Computed values

DFT-r2SCAN gives the Te vacancy in Te1 Zn1 in No. 216 (charge state +2) (remark: a lower structure may have been missed; this charge state may not be the stable one) a radial distance r from the vacancy site to each of the 4 nearest Zn atoms of 3.29 Å.